Crystal  Space group  System  Functional  Result
orthorhombic barium iron oxide (Ba3Fe2O6)  Imm2  -  r2SCAN+U  mass density 5.98 g/cm³; energy above the convex hull of competing phases 66 meV atom⁻¹
hexagonal yttrium antimonide (Y3Sb)  P63/mmc  -  DFT-PBE  mass density 5.75 g/cm³; energy above the convex hull of competing phases 185 meV atom⁻¹; cohesive energy 4.28 eV/atom; DOS(EF) 1.03 per eV per atom
monoclinic Bi2 Br1 Cu1 O4  C2/m  ISPIN = 1  r2SCAN+rVV10  mass density 7.90 g/cm³; cohesive energy 3.85 eV/atom
InTaSe2  P-6m2  -  DFT-HSE06  calculated band gap Eg 0.00 eV
hexagonal Th-Ag-Au-In compound Th2AgAuIn2  P63mc  temperature: 1200  PET-MAD, by classical dynamics at 300 K  linear CTE at room temperature (MD, universal potential) 9.0 ×10⁻⁶ K⁻¹
monoclinic cesium gold zinc arsenide (Cs2Au2ZnAs2)  C2/m  -  DFT-r2SCAN  mass density 5.47 g/cm³; energy above the convex hull of competing phases 15 meV atom⁻¹; cohesive energy 2.73 eV/atom
orthorhombic Sc-Ni-Ga compound ScNi2Ga  Pnma  -  DFT-PBE  E_f -0.51 eV/atom
ilmenite-type MgGeO3  R-3  -  DFT-r2SCAN  shear modulus of elasticity 108 GPa; tensile modulus 271 GPa